First-principles data

compound; system; functional; remark; isotropic ⁵¹V hyperfine coupling a [MHz]; axial ⁵¹V hyperfine coupling b (A∥ = a + 2b) [MHz]
4H-SiC; defect pair of carbon-site fluorine and silicon-site vanadium, 4H polytype, charge -1, spin 3/2, on the hexagonal site of Si and the quasi-cubic site of C, about Cs symmetry, nucleus: V with 1 F at 1.97 Å and 3 C at 2.04 to 2.13 Å, part of the defect and with the most spin; PBEsol on HSE06 geometries; "transition-metal guests' couplings missed their lab check; the orbital term is left out, and may be large"; -41.1; 34.3